Simulation summary

Within PBEsol ΔSCF on r²SCAN+rVV10 geometries, a surface Hf atom (bonded to 6 O, and to F of the adsorbate; 1.6 Å below the adsorbate-free surface's top heavy atom; one of 2 alike) beside intact adsorbed WF6 on OH-terminated m-HfO2(-111) (terminal OH: 2.3 nm⁻², bridging OH: 2.3 nm⁻²) (coverage 0.76 per nm²) (remark: its lab check passed, but had no case like this; less sure for a transition metal in a compound) is found to have a Hf 4f7/2 chemical shift referenced to the substrate's own Hf 4f7/2 line of 0.28 eV.
A Hf atom (in C6H17HfN2O2; bonded to 2 N and 2 O, and to 2 O of the surface) of the adsorbed product of the step O-Hf(NEtMe)3* + H2O2 → O-Hf(NEtMe)2(OOH)* + HNEtMe (earlier: Hf(NEtMe)4 binds at O-H and loses NEtMe as HNEtMe) on SiO2(101) (α-cristobalite, single SiOH: 4.9 nm⁻²) (coverage 0.61 per nm²) was studied in HSE06 ΔSCF on r²SCAN+rVV10 geometries (remark: not checked against measurements; the product may have lower forms; less sure for a transition metal in a compound), where its chemical shift of the Hf 4f7/2 binding energy relative to hafnium bonded to 4 nitrogen atoms in gaseous tetrakis(ethylmethylamido)hafnium equals 1.13 eV.
Within r²SCAN ΔSCF on r²SCAN+rVV10 geometries, a Hf atom (bonded to 4 Cl, and to 3 N of the surface) of intact adsorbed HfCl4 on adsorbate-free β-Si3N4(0001) (coverage 0.67 per nm²) (remark: not checked against measurements; the surface is metastable, as it has a lower form; partly dissociated, with a bond stretched by over 18%; less sure, as electrons probably drifted into a level that the hole pulls down; less sure for a transition metal in a compound) is found to have a Hf 4f7/2 binding energy shift relative to Hf bonded to 4 Cl in gas-phase HfCl4 of -1.73 eV and a final-state contribution to the Hf 4f7/2 core-level shift relative to Hf bonded to 4 Cl in gas-phase HfCl4 of -1.59 eV.
Within PBEsol ΔSCF on r²SCAN+rVV10 geometries, a Hf atom (in Cl3Hf; bonded to 3 Cl, and to 3 O of the surface) of the adsorbed product of the step HfCl4 → HfCl3* + Cl* on clean (0001) face of Al2O3 in the alpha phase (coverage 0.73 per nm²) (remark: not checked against measurements; the product may have lower forms; less sure for a transition metal in a compound) is found to have a Hf 4f7/2 binding energy shift relative to Hf bonded to 4 Cl in gas-phase HfCl4 of -1.88 eV.
Within RPBE ΔSCF on r²SCAN+rVV10 geometries, a Hf atom (bonded to 2 Cl and 10 C) of intact adsorbed HfCp2Cl2 on clean (111) surface of copper (coverage 1.14 per nm²) (remark: not checked against measurements; a charge-transfer final state, so the main line may lie higher; less sure for a transition metal in a compound) is found to have a core-level Hf 4f7/2 binding-energy shift (relative to Hf bonded to 2 Cl and 10 C in gaseous HfCp2Cl2, after adding the adsorbate-free surface's work function) of -1.16 eV.
Within r²SCAN ΔSCF on r²SCAN+rVV10 geometries, a Hf atom (in Cl3Hf; bonded to 3 Cl, and to 2 O of the surface) of the adsorbed product of the step O-H* + HfCl4 → O-HfCl3* + HCl on hydroxylated wz-ZnO(0001) (5.6 μ-OH nm⁻²) (coverage 0.92 per nm²) (remark: not checked against measurements; the slab has an unscreened polarization field; the product may have lower forms; less sure for a transition metal in a compound) is found to have a Hf 4f7/2 binding energy shift relative to Hf bonded to 4 Cl in gas-phase HfCl4 of -4.94 eV, an initial-state contribution to the hafnium 4f7/2 chemical shift from hafnium with 4 bonded chlorine neighbours in HfCl4 vapour of -3.86 eV and a final-state contribution to the Hf 4f7/2 core-level shift relative to Hf bonded to 4 Cl in gas-phase HfCl4 of -1.08 eV.